Simulation summary

1. bare Cu(111) versus methylated amorphous SiO₂ (SiOCH model) with 2.8 Si-CH₃ per nm² and 1.4 OH per nm², initial uptake of tricarbonyl(1,3-cyclohexadiene)ruthenium after the inhibitor bis(dimethylamino)dimethylsilane (100 Pa; a full layer wherever it stays), precursor supplied at 10 Pa: transition-state theory on r²SCAN+rVV10 (no better than guessing on published processes) (remark: this method missed its lab check on sticking probabilities; first steps on ideal surfaces, not a film's selectivity; one patch of a glass that a learned potential made; the slab may have a lower form; this approach missed its lab check on selectivity; uptake on SiOCH may be too high) log10 of the uptake rate on Cu(111) over that on SiOCH (150 °C) 21.6, log10 of the uptake rate on Cu(111) over that on SiOCH (250 °C) 18.3